Simulation summary

a-Hf₀.₆Be₀.₄O₁.₆ on 4H-SiC; dielectric-dependent PBE0 (remark: a learned potential made the glass); calculated energy gap of the insulator: 6.321 eV
Pd₂B/F-terminated diamond (001) interface; r2SCAN; areal energy density of the interface: -2.80 J/m^2
phosphorus (010) (Cmce)/holmium nitride (100) (Fm-3m); r2SCAN+rVV10; interface separation energy: 0.63 J/m^2; minimum atom–atom distance between film and substrate: 3.13 Å; interface dipole: 0.74 eV
IrGa on BP(001); r2SCAN; areal energy density of the interface: 0.64 J/m^2
β-(Al0.375Ga0.625)2O3/β-(Al0.75Ga0.25)2O3, pseudomorphic on β-(Al0.75Ga0.25)2O3(−201); a dielectric-dependent hybrid + spin-orbit coupling (remark: this method failed a lab check: barrier for holes); valence band discontinuity ΔE_v (positive if higher in β-(Al0.375Ga0.625)2O3): 0.248 eV
dinickel silicide (001) (Pnma)/manganese titanate (10-14) (R-3); r2SCAN+rVV10 (remark: this method failed a lab check: work of separation); interface separation energy: 1.57 J/m^2
ZnCdSe (Zn content 87.5%)/Cd₀.₁₈₇₅Mg₀.₈₁₂₅S₀.₇₅Se₀.₂₅, pseudomorphic on GaAs(110); HSE06 + spin-orbit coupling; conduction band discontinuity ΔE_c (positive if higher in Cd₀.₁₈₇₅Mg₀.₈₁₂₅S₀.₇₅Se₀.₂₅): 0.334 eV; valence band discontinuity ΔE_v (positive if higher in Zn₀.₈₇₅Cd₀.₁₂₅Se): 1.023 eV; calculated energy gap of Zn₀.₈₇₅Cd₀.₁₂₅Se: 2.143 eV; calculated energy gap of Cd₀.₁₈₇₅Mg₀.₈₁₂₅S₀.₇₅Se₀.₂₅: 3.499 eV
RbDyO₂ (10-14) (R-3m)/hafnium oxide (110) (Pca2₁); r2SCAN+rVV10; interface separation energy: 1.77 J/m^2; minimum atom–atom distance between film and substrate: 2.02 Å; interface dipole: -2.15 eV
a-HfSiO₄ covered by crystalline molybdenum monocarbide; r2SCAN (remark: a learned potential made the glass; this method failed its lab check); effective work function (EWF): 4.758 eV
GST124 (0001) (R-3m)/vanadium pentoxide (001) (P2₁/m); r2SCAN+rVV10; interface separation energy: 0.42 J/m^2; minimum atom–atom distance between film and substrate: 2.94 Å; interface dipole: -2.82 eV
strontium peroxide (001) (I4/mmm) on top of magnesium fluoride (100) (P4₂/mnm); r2SCAN+rVV10 with HSE06 band edges; valence band discontinuity ΔE_v (positive if higher in SrO₂): 5.69 eV; conduction band discontinuity ΔE_c (positive if higher in SrO₂): 0.76 eV
amorphous Ga0.8Sn0.2O1.6 on GaN; r2SCAN with hybrid band edges (remark: a learned potential made the glass); valence-band offset ΔE_v (barrier for holes): 1.052 eV
GaN/Al0.125Ga0.875N on GaN(10−10); HSE06 + spin-orbit coupling; conduction band discontinuity ΔE_c (positive if higher in Al₀.₁₂₅Ga₀.₈₇₅N): 0.124 eV; calculated energy gap of GaN: 3.222 eV; calculated energy gap of Al₀.₁₂₅Ga₀.₈₇₅N: 3.418 eV
GaAs₀.₅P₀.₄₃₇₅Sb₀.₀₆₂₅/germanium, pseudomorphic on GaAs(110); HSE06 + spin-orbit coupling; valence band discontinuity ΔE_v (positive if higher in GaAs₀.₅P₀.₄₃₇₅Sb₀.₀₆₂₅): -0.629 eV; calculated energy gap of GaAs₀.₅P₀.₄₃₇₅Sb₀.₀₆₂₅: 1.475 eV; calculated energy gap of Ge: 0.711 eV
YGe (010) (Cmcm)/lead zirconate (100) (Pbam); r2SCAN+rVV10 with HSE06 band edges (remark: this method failed a lab check: a barrier's change between two metals on one substrate); Schottky barrier to the conduction band: 1.34 eV; Schottky barrier to the valence band: 2.19 eV
GaAsSb (Sb content 87.5%)/GaAsSb (Sb content 62.5%), pseudomorphic on InP(001); HSE06 + spin-orbit coupling; conduction band discontinuity ΔE_c (positive if higher in GaAs₀.₃₇₅Sb₀.₆₂₅): -0.243 eV; valence band discontinuity ΔE_v (positive if higher in GaAs₀.₁₂₅Sb₀.₈₇₅): 0.231 eV; calculated energy gap of GaAs₀.₁₂₅Sb₀.₈₇₅: 0.659 eV; calculated energy gap of GaAs₀.₃₇₅Sb₀.₆₂₅: 0.648 eV
CuZn (110)/1L gallium(II) sulfide junction; r2SCAN+rVV10; unrelaxed W_sep: 0.302 J/m^2; vertical distance between the monolayer and the surface: 3.305 Å; WF of the contact: 4.848 eV; vacuum level with the sheet relative to that without it: -0.431 eV
Pn-3m SiC2N4(110) on Pn-3m Ag2O(110); r2SCAN+rVV10; interface separation energy: 0.26 J/m^2; minimum atom–atom distance between film and substrate: 2.23 Å; interface dipole: 0.88 eV
F-43m ZnSe(110) on Fd-3m Ge(110); HSE06; valence band discontinuity ΔE_v (positive if higher in ZnSe): -1.55 eV [expt.: the interface of Ge with ZnSe: valence band offset = 1.4 eV (Ge's edge is the higher, photoemission)]
scandium monoselenide (100) (Fm-3m)/neodymium oxide (0001) (P-3m1); r2SCAN+rVV10 (remark: this method failed a lab check: work of separation); interface separation energy: 1.14 J/m^2
Sc on InAlAs2(110); r2SCAN; areal energy density of the interface: -2.48 J/m^2
HZO (10-2) (P2₁)/1L tungsten diselenide; r2SCAN+rVV10 (remark: this method missed its lab check); bulk static dielectric constant of the film material along the film normal: 20.7; high-frequency relative permittivity ε_∞ of the film's bulk crystal along the interface normal: 4.86
monolayer GaSe on TiTe2; r2SCAN+rVV10; unrelaxed W_sep: 0.270 J/m^2; vertical distance between the monolayer and the surface: 3.419 Å; WF of the contact: 5.027 eV; vacuum level with the sheet relative to that without it: -0.150 eV
niobium digermanide/silicon (111) interface; r2SCAN with HSE06 band edges; Schottky barrier to the conduction band: 0.53 eV; Schottky barrier to the valence band: 0.59 eV
CuAl (11-2) (C2/m)/Ti₄O₅ (100) (I4/m); r2SCAN+rVV10; interface separation energy: 2.39 J/m^2; minimum atom–atom distance between film and substrate: 2.13 Å; contact potential difference Φ(CuAl) − Φ(Ti₄O₅): 1.60 eV
indium phosphide/In₀.₉₃₇₅Al₀.₀₆₂₅As₀.₁₈₇₅P₀.₈₁₂₅, pseudomorphic on InP(001); HSE06 + spin-orbit coupling; conduction band discontinuity ΔE_c (positive if higher in In₀.₉₃₇₅Al₀.₀₆₂₅As₀.₁₈₇₅P₀.₈₁₂₅): -0.005 eV; valence band discontinuity ΔE_v (positive if higher in InP): -0.074 eV; calculated energy gap of InP: 1.384 eV; calculated energy gap of In₀.₉₃₇₅Al₀.₀₆₂₅As₀.₁₈₇₅P₀.₈₁₂₅: 1.306 eV
Sr(111) on LaInO3(010) (orthorhombic perovskite structure); r2SCAN+rVV10 (remark: the interface didn't stay intact); interface distance d_int: -1.43 Å
calcium fluoride (111) (Fm-3m) on top of tellurium dioxide (110) (P4₁2₁2); r2SCAN+rVV10 with HSE06 band edges; valence band discontinuity ΔE_v (positive if higher in CaF₂): -3.04 eV; conduction band discontinuity ΔE_c (positive if higher in CaF₂): 2.32 eV
titanium carbide (100) (Fm-3m)/zirconia (100) (P4₂/nmc); r2SCAN+rVV10; minimum atom–atom distance between film and substrate: 1.98 Å; interface dipole: 0.83 eV
Pd₃Sn (111) (Pm-3m)/palladium (111) (Fm-3m); r2SCAN+rVV10; interface separation energy: 3.50 J/m^2; minimum atom–atom distance between film and substrate: 2.75 Å; contact potential difference Φ(Pd₃Sn) − Φ(Pd): -0.51 eV
HfIr3 on InAlP2(001); r2SCAN; areal energy density of the interface: 0.37 J/m^2
BaPd (010) (Cmcm)/indium(I) iodide (001) (Cmcm); r2SCAN+rVV10 (remark: this method failed a lab check: work of separation); interface separation energy: 0.92 J/m^2